According to r²SCAN+rVV10, amorphous Sn-Si-In-O (cation ratio Sn:Si:In = 55:28:17) (remark: a learned potential made the glass; this method failed its lab check; its conductivities tend to be low) has a Allen-Feldman thermal conductivity (100 K) of 0.378 W/(m K), a Allen-Feldman thermal conductivity (150 K) of 0.495 W/(m K), a Allen-Feldman thermal conductivity (200 K) of 0.573 W/(m K), a Allen-Feldman thermal conductivity (250 K) of 0.628 W/(m K), a Allen-Feldman thermal conductivity (400 K) of 0.715 W/(m K) and a Allen-Feldman thermal conductivity (500 K) of 0.743 W/(m K). According to r²SCAN+rVV10, amorphous germanium-arsenic-selenium-sulfur (27 at.% Ge, 27 at.% As, 20 at.% Se and 26 at.% S) (remark: a learned potential made the glass; this method failed its lab check; its conductivities tend to be low) has a Allen-Feldman thermal conductivity (600 K) of 0.184 W/(m K). At the r²SCAN+rVV10 level, amorphous Zn-Si-Ge-O (cation ratio Zn:Si:Ge = 57:30:13) (remark: a learned potential made the glass; this method failed its lab check; its conductivities tend to be low) shows a Allen-Feldman thermal conductivity (600 K) of 0.735 W/(m K). At the r²SCAN+rVV10 level, melt-quenched amorphous Si0.68Ca0.25Zr0.07O1.62N0.09 (remark: a learned potential made the glass; this method failed its lab check; its conductivities tend to be low) shows a Allen-Feldman thermal conductivity (600 K) of 0.940 W/(m K). At the r²SCAN+rVV10 level, amorphous Ge35Sb15S50 (remark: a learned potential made the glass; this method failed its lab check; its conductivities tend to be low) shows a Allen-Feldman thermal conductivity (100 K) of 0.166 W/(m K), a Allen-Feldman thermal conductivity (150 K) of 0.183 W/(m K), a Allen-Feldman thermal conductivity (200 K) of 0.192 W/(m K), a Allen-Feldman thermal conductivity (250 K) of 0.197 W/(m K), a Allen-Feldman thermal conductivity (400 K) of 0.203 W/(m K) and a Allen-Feldman thermal conductivity (500 K) of 0.204 W/(m K). According to r²SCAN+rVV10, amorphous indium-selenium-sulfur (15 at.% In, 66 at.% Se and 19 at.% S) (remark: a learned potential made the glass; this method failed its lab check; its conductivities tend to be low) has a Allen-Feldman thermal conductivity (600 K) of 0.147 W/(m K). According to r²SCAN+rVV10, amorphous Sb28Se52Te20 (remark: a learned potential made the glass; this method failed its lab check; its conductivities tend to be low) has a Allen-Feldman thermal conductivity (100 K) of 0.154 W/(m K), a Allen-Feldman thermal conductivity (150 K) of 0.162 W/(m K), a Allen-Feldman thermal conductivity (200 K) of 0.166 W/(m K), a Allen-Feldman thermal conductivity (250 K) of 0.167 W/(m K), a Allen-Feldman thermal conductivity (400 K) of 0.169 W/(m K) and a Allen-Feldman thermal conductivity (500 K) of 0.170 W/(m K). According to r²SCAN+rVV10, amorphous B-doped SiO₂ (9 cation % B) (remark: a learned potential made the glass; the cells have voids; this method failed its lab check; its conductivities tend to be low) has a Allen-Feldman thermal conductivity (600 K) of 1.11 W/(m K). According to r²SCAN+rVV10, amorphous arsenic-antimony-tellurium-selenium (9 at.% As, 19 at.% Sb, 65 at.% Te and 7 at.% Se) (remark: a learned potential made the glass; this method failed its lab check; its conductivities tend to be low) has a Allen-Feldman thermal conductivity (600 K) of 0.149 W/(m K). According to r²SCAN+rVV10, amorphous germanium-silicon-antimony-tellurium (20 at.% Ge, 14 at.% Si, 20 at.% Sb and 46 at.% Te) (remark: a learned potential made the glass; this method failed its lab check; its conductivities tend to be low) has a Allen-Feldman thermal conductivity (600 K) of 0.136 W/(m K). According to r²SCAN+rVV10, amorphous Sn-Si-Zn-In-O (cation ratio Sn:Si:Zn:In = 44:29:15:12) (remark: a learned potential made the glass; this method failed its lab check; its conductivities tend to be low) has a Allen-Feldman thermal conductivity (100 K) of 0.398 W/(m K), a Allen-Feldman thermal conductivity (150 K) of 0.521 W/(m K), a Allen-Feldman thermal conductivity (200 K) of 0.602 W/(m K), a Allen-Feldman thermal conductivity (250 K) of 0.658 W/(m K), a Allen-Feldman thermal conductivity (400 K) of 0.747 W/(m K) and a Allen-Feldman thermal conductivity (500 K) of 0.775 W/(m K). At the r²SCAN+rVV10 level, amorphous germanium-antimony-selenium-sulfur (23 at.% Ge, 6 at.% Sb, 47 at.% Se and 24 at.% S) (remark: a learned potential made the glass; this method failed its lab check; its conductivities tend to be low) shows a Allen-Feldman thermal conductivity (600 K) of 0.132 W/(m K).